DFT results

Calculations on arsenic incorporated on the germanium sublattice paired with arsenic incorporated on the germanium sublattice in tetragonal GeO2 (charge +1, spin 1/2, about C2v symmetry, nucleus: As with 6 O at 1.88 to 2.01 Å, part of the defect and with the most spin) with r2SCAN on HSE06 geometries (remark: this charge is never the stable one; the isotropic part lacks core polarization; in a test radical the isotropic part was over 25% off the all-electron value) yield an isotropic ⁷⁵As hyperfine coupling a of 6969 MHz and an axial ⁷⁵As hyperfine coupling b (A∥ = a + 2b) of 3.26 MHz.
Calculations on manganese incorporated on the gallium sublattice in zinc-blende GaAs [F-43m] (charge 0, spin 2, about C3v symmetry, nucleus: As with 4 Ga at 2.44 to 2.45 Å, 6.21 Å from the atom with the most spin, mean of 6 alike) with PBEsol on HSE06 geometries (remark: the isotropic part lacks core polarization; in a test radical the isotropic part was over 25% off the all-electron value) yield an isotropic ⁷⁵As hyperfine coupling a of 7.43 MHz and an axial ⁷⁵As hyperfine coupling b (A∥ = a + 2b) of 0.76 MHz.